DFT (PBEsol) run on the asymmetric 48.2° grain boundary (5 -7 1)/(-1 -1 1) (Σ15) in bcc W (remark: not checked against measurements) finished: grain boundary energy = 2.67 J/m²
DFT (r2SCAN) run on Σ13 (001) twist grain boundary in fcc Ir (remark: this method missed its lab check) finished: grain boundary energy = 1.387 J/m², excess volume per area = 0.26 Å
DFT (PBEsol) run on the asymmetric 82° grain boundary (-1 3 -2)/(-1 0 1) in C54 TiSi2, with a the shortest axis and c the longest (remark: not checked against measurements; a lower structure may exist) finished: grain boundary energy = 1.03 J/m²
DFT (r2SCAN) run on fcc Au bicrystal boundary of Σ3 asymmetric tilt type, (22-1)∥(001), tilt axis [1-10] (remark: this method missed its lab check) finished: grain boundary energy = 0.263 J/m², excess volume per area = 0.23 Å
DFT (r2SCAN) run on asymmetric 48.2° grain boundary (5 -7 1)/(-1 -1 1) (Σ15) in CsCl-type IrAl (remark: not checked against measurements) finished: grain boundary energy = 1.59 J/m²
RPBE run on the Σ99 (557)[1-10] symmetric tilt grain boundary in rock-salt TiN (remark: not checked against measurements) finished: grain boundary energy = 2.100 J/m²
DFT (PBEsol) run on Σ55 (756)[11-2] symmetric tilt grain boundary in fcc Al (remark: the same calculation in r2SCAN missed its lab check) finished: grain boundary energy = 0.466 J/m²
RPBE run on [1-100]-tilt (11-21) symmetric grain boundary in hexagonal close-packed titanium (remark: the same calculation in r2SCAN missed its lab check; a lower structure may exist; may depend on the cell's size) finished: grain boundary energy = 0.292 J/m²
DFT (PBEsol) run on asymmetric 35.4° grain boundary (1 -4 1)/(-11 -4 5) (Σ27) in bcc Nb (remark: not checked against measurements; may depend on the cell's size) finished: grain boundary energy = 1.2 J/m²
DFT (PBEsol) run on 19.1° [111] asymmetric tilt grain boundary (-1 5 -4)/(-1 2 -1) in fcc Rh (remark: not checked against measurements) finished: grain boundary energy = 1.78 J/m²
RPBE run on CsCl-type RuAl (-1 1 0)/(0 0 -1) asymmetric tilt GB (θ = 90.0° about [110]) (remark: not checked against measurements) finished: grain boundary energy = 1.41 J/m²
DFT (r2SCAN) run on Σ51 (772)[1-10] symmetric tilt grain boundary in bcc Mo (remark: this method missed its lab check) finished: grain boundary energy = 2.039 J/m², excess volume per area = 0.27 Å
DFT (r2SCAN) run on Σ19 (331)[1-10] symmetric tilt grain boundary in fcc Cu (remark: this method missed its lab check) finished: grain boundary energy = 0.893 J/m², excess volume per area = 0.22 Å
RPBE run on 42-degree asymmetric boundary joining the (5 -1 2) and (2 -1 -1) faces of two MnP-type RhSi grains (remark: not checked against measurements; a lower structure may exist) finished: grain boundary energy = 1.02 J/m²
DFT (PBEsol) run on the (20-21) twin boundary in WC-type WC (remark: not checked against measurements) finished: grain boundary energy = 2.622 J/m²
DFT (r2SCAN) run on symmetric tilt grain boundary in hcp Hf with tilt axis [1-100] and grain boundary plane (11-25) (remark: this method missed its lab check; a lower structure may exist; may depend on the cell's size) finished: grain boundary energy = 0.902 J/m², excess volume per area = 0.15 Å